{"compound": "CrMn2Br2Cl4", "space_group": "P21/c", "method": "r²SCAN+U+rVV10", "volume [Å³/atom]": 23.3}
{"compound": "AlScF6", "space_group": "Fm-3m", "method": "r²SCAN", "volume [Å³/atom]": 13.9}